Calculated properties

r2SCAN gives PtCuAl [P63/mmc, no. 194] a calculated density of 11.44 g/cm3, an E_coh of 5.05 eV per atom and a total density of states (TDOS) at E_F of 0.305 per eV per atom.
r2SCAN gives U3BC2 [C2/m] a magnetic moment of 0.00 μB/atom.
r2SCAN predicts that GaO(OH) [R3m, no. 160] has a magnetic moment of 0.00 μB/atom.
r2SCAN+U gives Ni3Ti2O8 [C2/m, no. 12] a calculated density of 4.64 g/cm3 and an energy above the convex hull of competing phases of 157 meV/atom.
r2SCAN+U+rVV10 gives Mn(OH)3·H2O [P21, no. 4] a calculated E_g of 1.37 eV.
r2SCAN gives Ca2TiO4 [Fddd, no. 70] a calculated density of 3.18 g/cm3, an energy above the convex hull of competing phases of 47 meV/atom and an E_coh of 6.23 eV per atom.
r2SCAN gives GdHgSb2 [C2221] an atomic volume of 27.4 Å³/atom.
r2SCAN+rVV10 predicts that Ac2Pd7Au3 [R3m, no. 160] (no spin) has a calculated E_g of 0.00 eV.